Computed values

Experiment gives Sc2S3 (Fddd) a band gap of 2.78 eV.
Q: What does r2SCAN give for scandium(III) sulfide (Sc2S3) (R-3c, #167)?
A: The calculated E_gap is 1.90 eV.

Task: estimate the HSE06 result for Ba3SnTe4 (Cmm2, #35).
Answer: calculated E_gap 2.29 eV

Task: estimate the HSE06 result for LiYMgN2 (P3m1, #156).
Answer: calculated E_gap 3.21 eV

Q: What does DD-r2SCANH with spin-orbit coupling give for Lu2O2(O2) (C2/m, #12)?
A: The calculated E_gap is 7.05 eV.

Q: What does HSEsol give for Ga2ZrSe4 (P3m1, #156)?
A: The calculated E_gap is 0.80 eV.

Task: estimate the HSE06 result for Zn3Ga4Al3Ge3N13 (C222_1, #20).
Answer: calculated E_gap 3.51 eV

Q: What does G0W0 with spin-orbit coupling give for CsAg2VSe3S (C2, #5)?
A: The calculated E_gap is 1.64 eV.

Q: What does DD-RSH-CAM with spin-orbit coupling give for Na2AgAl13Te20 (P1)?
A: The calculated E_gap is 2.10 eV.

Q: What does an optimally tuned hybrid with spin-orbit coupling give for VO(AsO4) (P21/c)?
A: The calculated E_gap is 4.79 eV.

Task: estimate the G0W0 with spin-orbit coupling result for Al2SbAsO8 (P2).
Answer: calculated E_gap 5.32 eV

Q: What does r2SCAN give for Hf5PbSnB8 (P3m1, #156)?
A: The calculated E_gap is 0.00 eV.

Q: What does HSE06 give for Li4Zn2GaAsS8 (C2)?
A: The calculated E_gap is 2.54 eV.